orthorhombic TaW3 (110) in Cmcm, outermost layer TaW, subsurface 2 W; r²SCAN; work function: 4.0 eV
tetragonal Nb4Co4Si7 (110) in I4/mmm, outermost layer 2 Si, subsurface Nb; r²SCAN; work function: 4.8 eV
orthorhombic CrSn2 (010) in Fddd, outermost layer half a plane of Cr2Sn2, subsurface Sn, Sn, Cr2Sn2 and Sn; r²SCAN; work function: 4.2 eV
orthorhombic SrCdGe (101) in Pnma, outermost layer SrGe, subsurface Sr; r²SCAN; work function: 2.7 eV
tetragonal TiVN2 (001) in P4/mmm, outermost layer TiN, subsurface VN; r²SCAN; work function: 2.8 eV
cubic NiSi64 (100) in P-43m, outermost layer NiSi8, subsurface 8 Si; r²SCAN; work function: 4.8 eV
monoclinic Pd2PbBi (110) in Cm, outermost layer Pd, subsurface Pb; r²SCAN; work function: 4.2 eV
BaCu9Ge4 in I4/mcm, (001) surface, ending in Ba over 2 Cu; r²SCAN; work function: 2.0 eV
orthorhombic NbRh (001) in Pmma, outermost layer Rh, subsurface Nb; r²SCAN; work function: 4.7 eV
tetragonal Nb3P (100) in P4_2/n, outermost layer Nb, subsurface P; r²SCAN; work function: 3.9 eV
hexagonal NdCuSi (10-10) in P6_3/mmc, outermost layer half a plane of Nd, subsurface CuSi; r²SCAN; work function: 2.0 eV
Magnéli phase Ti5O9 (010), outermost layer O, subsurface TiO2; r²SCAN; work function: 4.2 eV
Heusler Cu2ZrIn (100), outermost layer 2 Cu, subsurface ZrIn; r²SCAN; work function: 4.5 eV
ZrCoSi in Pnma, (001) surface, ending in Zr over Si; r²SCAN; work function: 3.1 eV
orthorhombic Ba2Cu3O5 (001) in Immm, outermost layer Ba, subsurface O; r²SCAN; work function: 1.8 eV
tetragonal YMnRuSi2 (101) in I-4m2, outermost layer Y, subsurface Ru; r²SCAN; work function: 2.9 eV